Simulation summary

| Formula | Case | Theory | Minimum Sn-Ru distance [Å] | Bader charge of the Sn solute [e] | Extra boundary-normal displacement of the grains compared with the clean boundary (positive = expansion) [Å] |
|---|---|---|---|---|---|
| Sn-decorated (11-23)[1-100] symmetric tilt grain boundary in hcp Ru | substituting for Ru, 3.63 solute atoms per nm² | DFT (r2SCAN) | 2.67 | 0.62 | 0.13 |